Calculations on cubic Pd₂AgBi in Fm3̄m with DFT-PBE (remark: without LO-TO splitting) yield a highest phonon wavenumber at q = 0 (without LO–TO splitting) of 130 cm^-1.
With DFT-PBEsol, we obtain for tetragonal LiVF₄ in I4₁/a (↑↓↑↓ spin stacking of (001) planes) a mean atomic volume of 9.5 Å^3/atom.
With PET-OMat-S (machine-learned potential), we obtain for Zr2CN in R-3m (+3% biaxial strain in the (0001) plane, other dimensions held) a strain energy Es of 36.44 meV atom⁻¹ and a direction-averaged in-plane stress σip (positive for tension) of 14.62 GPa.
Calculations on rutile titanium(IV) oxide (ε_biax = -0.5% in the (001) plane) with DFT-PBEsol (remark: doubtful) yield a total (electronic + ionic) dielectric constant of 345.7. Experimentally, unstrained TiO2 (rutile, P42/mnm) has a static permittivity of 173 (single crystal, along the principal crystal axis).
With DFT (LDA), we obtain for InGa2Al3N6 in Cm (remark: doubtful) a directional harmonic mean hole mass ⟨1/mh*⟩⁻¹ of 0.731 mₑ.
Calculations on orthorhombic TiF₂Br₂ in Cmmm (+2% (010) biaxial strain, out-of-plane dimension fixed) with PBE+D3(BJ) yield a direction-averaged in-plane stress σip (positive for tension) of 2.683 GPa.
Calculations on cubic AsTe in Fm3̄m (ε_biax = -0.5% in the (001) plane) with rev-vdW-DF2 yield a lowest ω_opt(Γ) (< 0 if imaginary) of 135.4 cm^-1.
With SevenNet-0 (machine-learned potential), we obtain for cubic V₄FeS₈ in F4̄3m a lowest ω_opt(Γ) (< 0 if imaginary) of 92.75 cm^-1.